Computed values

Calculations on the 10 O atoms (those within 4 Å of the defect) at interstitial H (charge -1; as H on metal; nearest metals Zn at 1.6 Å, In at 2.1 Å, Ga at 2.4 Å, Ga at 3.1 Å and Ga at 3.2 Å) in amorphous 1:3:2 indium-gallium-zinc oxide with r2SCAN (remark: not checked against measurements; a learned potential made the glass; usually not the lowest form at this charge; includes a lasting rearrangement of the glass; without the cell's charged background, about 0.2 eV higher per unit of positive charge) yield a mean initial-state ΔEB(O 1s) relative to the same atoms with no defect of -0.09 eV.
Calculations on the 13 non-hydroxyl O atoms (those within 4 Å of the defect) at interstitial H (charge -1; as a hydroxyl; nearest metals In at 2.6 Å, In at 2.6 Å, Ga at 2.7 Å, Ga at 2.8 Å and In at 2.8 Å) in low-density amorphous InGaZnO4 (5.24 g/cm³) with r2SCAN (remark: not checked against measurements; a learned potential made the glass; metals trap two of the electrons, and in HSE06 such forms are almost never as stable as charge +1; without the cell's charged background, about 0.2 eV higher per unit of positive charge) yield a mean initial-state ΔEB(O 1s) relative to the same atoms with no defect of -0.19 eV.